Calculated properties

1. homogeneous gas reaction in which NiCl2 oxidatively adds H2O to afford NiH(OH)Cl2: transition-state theory with Eckart tunneling on r2SCAN-D4//ωB97X-D3(BJ) (remark: the same calculation in ωB97M-V missed its lab check on rates; needs a change of spin, so may be far slower; may be far slower at low pressure; a path in another spin may be far faster) decadic logarithm of the infinite-pressure rate coefficient in cm³ s⁻¹ molecule⁻¹ for the triplet route at 100 °C -47.6, decadic logarithm of the infinite-pressure rate coefficient in cm³ s⁻¹ molecule⁻¹ for the triplet route at 200 °C -39.9, decadic logarithm of the infinite-pressure rate coefficient in cm³ s⁻¹ molecule⁻¹ for the triplet route at 300 °C -34.8, decadic logarithm of the infinite-pressure rate coefficient in cm³ s⁻¹ molecule⁻¹ for the triplet route at 400 °C -31.2
2. diamond cubic Si (space group Fd-3m), interstitial Zn, charge +1, spin 1/2, about Td symmetry, nucleus: Si with 4 Si at 2.36 Å, 7.08 Å from the atom with the most spin, mean of 4 alike: r2SCAN on HSE06 geometries (remark: probably depends on the cell's size; the isotropic part lacks core polarization) isotropic HFCC of ²⁹Si -2.42 MHz, anisotropic part b of the silicon-29 hyperfine interaction (where A∥ = a + 2b) 0.01 MHz
3. bare TiN(100) versus amorphous SiO2 with 4.1 OH per nm², initial uptake of MoCl5 after the inhibitor (dimethylamino)trimethylsilane (100 Pa; a full layer wherever it stays), precursor at 10 Pa: transition-state theory on r2SCAN+rVV10 (no better than guessing on published processes) (remark: this method missed its lab check on sticking probabilities; first steps on ideal surfaces, not a film's selectivity; one patch of a glass that a learned potential made; the slab has a lower form; this approach missed its lab check on selectivity) log₁₀(r(TiN(100))/r(SiO2)), T = 250 °C 16.2
4. InGaZnO4 in a low-density amorphous state at 4.75 g/cm³, O atom (bonded to 2 Ga and 1 Zn; 2.77 Å from the defect) at an O vacancy holding one H (charge -1; as H on metal; the missing O was bonded to 1 Ga and 3 Zn; nearest metals Ga at 1.7 Å, Zn at 1.8 Å, Zn at 2.1 Å, Ga at 3.7 Å and In at 3.7 Å): DFT (r2SCAN) (remark: such values missed their lab check; a learned potential made the glass; it may ionize in a larger cell; metals trap two of the electrons, and in HSE06 such forms are almost never as stable as charge +1) oxygen-17 quadrupolar coupling C_Q -4.92 MHz, electric field gradient asymmetry parameter 0.56